Simulation summary

the reaction Ru(C2H5)Cp(CO)2* + O* → Ru(CH3CH)Cp(CO)2* + OH* on Ru(10-15) precovered with 5.9 O per nm², 1.69 nm² cell | r2SCAN+rVV10//rev-vdW-DF2 (remark: the same calculation in rev-vdW-DF2 missed its lab check on clean surfaces' barriers; the layer rearranges into a higher form than its reference, and a lower one may exist; the search may have missed a lower arrangement of the layer; the clean surface's cell may differ in width; it binds differently on the clean surface) | energy of the transition state less that on the clean surface, both relative to the gas: 0.35 eV
reaction MoH2Cp2* → MoH2(Cp)* + (Cp)* on Mo(321) precovered with 1.8 (Cp) per nm², periodic surface cell of 1.67 square nanometres | r2SCAN+rVV10//rev-vdW-DF2 (remark: the same calculation in rev-vdW-DF2 missed its lab check on clean surfaces' barriers; the barrier may be far too high, as the path may not begin at the reactant's lowest pose) | energy of the transition state less that on the clean surface, both relative to the gas: 1.77 eV